Crystal; Symmetry; Theory; Result
HgIn4P4S; R3m; r²SCAN; electronic permittivity 9.49
tantalum oxytrifluoride; Cmcm; HSE; "electronic permittivity 2.39; lowest optical vibration at Γ -18 cm⁻¹; highest vibration at Γ, with the longitudinal shift 924 cm⁻¹"
SrAl2O(BO3)2; R-3c; r²SCAN; electronic permittivity 2.37
NaLiPdSe2; Cmc21; r²SCAN; "electronic permittivity 7.79; lowest optical vibration at Γ 33 cm⁻¹; highest vibration at Γ, with the longitudinal shift 368 cm⁻¹"